Q: What does transition-state theory on optB88-vdW//r²SCAN+rVV10 give for H2 adsorbed on AlN(0001), with NH2 on three in four of the top Al atoms and NH3 on the rest, carrying the product of N-H* + Ru(EtCp)2 → N-Ru(EtCp)* + EtCpH (1.00 nm² cell, gas at 10 Pa) (remark: not checked against measurements; the polar slab has an unscreened field; the precursor's own reaction is doubtful; the reference surface relaxed to a lower form)?
A: The common logarithm of the fraction of sites occupied by the intact molecule at equilibrium at 250 °C, disregarding reactions is -7.0.

Task: estimate the DFT (r2SCAN) result for an O atom (bonded to 3 In and 1 Zn; 3.13 Å from the defect) at an O vacancy holding one H (charge -1; as H on metal; the missing O was bonded to 2 In, 1 Ga and 1 Zn; nearest metals In at 1.8 Å, In at 1.9 Å, In at 2.7 Å, In at 3.3 Å and Ga at 3.6 Å) in amorphous InGaZnO_x (In/Ga/Zn molar ratio 5/1/3) (remark: such values missed their lab check; a learned potential made the glass; it may ionize in a larger cell; metals trap two of the electrons, and in HSE06 such forms are almost never as stable as charge +1).
Answer: oxygen-17 quadrupolar coupling C_Q 2.20 MHz and quadrupolar asymmetry parameter η_Q 0.73

Task: estimate the PBE0-D3(BJ)/SMD//B3LYP-D4 result for the reaction of the F⁻ anion with Ge(OH)F2–OGe(OH)3 (model compound for GeO2) that cleaves the Ge–O linkage in water (3 further explicit waters, etchant at 1 mol/L, associative path) (remark: this method missed its lab check).
Answer: Δ‡G at 25 °C (greatest increase from the reactants or any preceding local minimum) 25.7 kJ mol⁻¹ and log10 of the Eyring rate constant per bond (s⁻¹) at 25 °C and 1 M etchant 8.3

Task: estimate the r²SCAN with semicore states result for a Zn atom (bonded to 4 O at 1.94 to 2.03 Å) in amorphous InGaZnO_x (In/Ga/Zn molar ratio 1/1/4) (defect-free, quenched sample 3) (remark: such values missed their lab check; a learned potential made the glass).
Answer: zinc-67 quadrupolar coupling C_Q -16.0 MHz

Task: estimate the LAK result for CaNi2P2 (I4/mmm) (r2SCAN structure).
Answer: average Fermi velocity 5.41 ×10⁵ m/s

Q: What does r²SCAN+rVV10 give for the reaction Hf(NMe2)4 → C8H23HfN4* + H* (by C-H scission; Hf(NMe2)4 = tetrakis(dimethylamido)hafnium) at a full inhibitor layer of trimethoxy(phenyl)silane (bound by SiPh(OMe)3 → SiC9H13O3* + ½ H2; 1.3 per nm²) on clean (110) surface of tungsten (1.48 nm² cell)?
A: The transition-state Bader charge of the reacting W atom is 0.23 e, the transition-state Bader charge of the reacting C atom is 0.25 e and the transition-state Bader charge of the reacting H atom is -0.18 e.

Q: What does rev-vdW-DF2 give for the reaction MoCl* → Mo* + Cl* on Si-terminated tetragonal MoSi2(112) precovered with 12.1 O per nm² (1.24 nm² cell) (remark: the layer has a lower arrangement that the search missed; the saddle has no imaginary mode on a rigid slab; the surface itself rearranges; the layer rearranges into a higher form than its reference, and a lower one may exist; may include a further rebuilding of the surface)?
A: The TS Mo···Cl distance (bond cleavage) is 3.15 Å, the net Bader charge of the adsorbate at the transition state is -0.35 e and the ΔE_ZPE‡ for the forward reaction is -0.01 eV.

Task: estimate the ωB97M-V//ωB97X-D3(BJ) result for the reaction NiBr(NH2)(g) + e⁻ → NiBr(g) + NH2⁺(g) + 2e⁻ (remark: not checked against measurements).
Answer: E_th (thermochemical, 0 K) 14.05 eV

Q: What does LAK + Boltzmann transport with a constant mean free path give for Ga3Nb5 (I4/mcm) (r2SCAN structure) (remark: not checked against measurements)?
A: The transverse orbital magnetoresistance ratio averaged over three axes for field times mean free path of 100 T nm is 3.5 %, the transverse orbital magnetoresistance ratio averaged over three axes for field times mean free path of 1000 T nm is 68 %, the orbital Δρ_∥/ρ_0 averaged over three axes at Bℓ = 100 T·nm is 2.0 % and the orbital Δρ_∥/ρ_0 averaged over three axes at Bℓ = 1000 T·nm is 24 %.

Task: estimate the RPBE result for the coincidence interface of Mo(110) with Ta-terminated WC-type TaN(0001) (matched at 15:14 surface cells, rotated by 0.4°, TaN strained by 1.4% and -0.7%) (remark: not checked against measurements; an idealized interface).
Answer: W_sep for cleavage within the Mo, interfacial Mo layer left on the interface 5.28 J/m2

Q: What does PBE0-D3(BJ)//ωB97X-D3(BJ) give for the gas-phase dissociative ionization e⁻ + 2-C5F8 → CF3CF2CCCF2 + F⁺ + 2 e⁻ (parent molecule: octafluoro-2-pentyne)?
A: The E_th (thermochemical, 0 K) is 22.04 eV.

Task: estimate the transition-state theory on optB88-vdW//r²SCAN+rVV10 (no better than guessing on published processes) result for the initial uptake of RuO4 after the inhibitor bis(dimethylamino)dimethylsilane (100 Pa; a full layer wherever it stays) on bare (100)-oriented TiN relative to amorphous Si3N4 with surface group densities of 4.3 nm⁻² for NH2 and 4.3 nm⁻² for NH (precursor at 10 Pa) (remark: r2SCAN+rVV10 missed its lab check on sticking probabilities; first steps on ideal surfaces, not a film's selectivity; one patch of a glass that a learned potential made; the limits are for a further step that takes 1 s or no time; the slab has a lower form; this approach missed its lab check on selectivity; uptake on TiN(100) may be too high).
Answer: lower limit of log10 of the uptake rate on TiN(100) over that on Si3N4 at 350 °C 6.7 and log10(r_TiN(100)/r_Si3N4) upper bound (350 °C) 8.4

Task: estimate the HSE06 on r²SCAN geometries result for germanium (space group Fd-3m) with a substitutional tin concentration of 1.4×10²¹ atoms/cm³ (3.12 at.%) (periodic array of neutral dopants, at the undoped r2SCAN lattice, no spin-orbit coupling, conduction band edge taken at L) (remark: not checked against measurements).
Answer: root-mean-square matrix element for electron scattering by dopants, multiplied by the cell volume, at wavevector transfer 1.11 Å⁻¹ and 0.03 eV from the band edge 36 eV Å³

Q: What does ωB97M-V//r²SCAN+rVV10 give for Si(OEt)4 adsorbed on Si(100)-(2×1), with one OH and one H on each dimer, and every OH on the same side of the row (coverage 0.85 per nm², intact) (remark: not checked against measurements)?
A: The energy of adsorption, negative when adsorption is favorable is -1.00 eV.

Q: What does RPBE-D3//r²SCAN+rVV10 give for Zr(NEtMe)4 adsorbed on bare β-Ga2O3(010) (coverage 0.49 per nm², intact) (remark: not checked against measurements; partly dissociated, with a bond stretched by over 18%; the surface is metastable, as it has a lower form; a bond of the surface opens)?
A: The energy of adsorption, negative when adsorption is favorable is -4.58 eV.

Q: What does r²SCAN on r²SCAN+rVV10 geometries give for an N atom (bonded to 2 C and Hf; one of 2 alike) of intact adsorbed Hf(NMe2)4 on clean monoclinic ZrO2(-111) surface (coverage 0.75 per nm²)?
A: The ground-state partial charge on N from Bader analysis is -1.29 e, the Bader charge on N in the core-hole state, including the charge of the hole is -1.20 e, the Bader electrons gained by the adsorbate upon core-hole creation (overestimates the charge transfer) is 0.18 and the range of initial-state N 1s core-level shifts among like atoms (max − min) is 0.23 eV.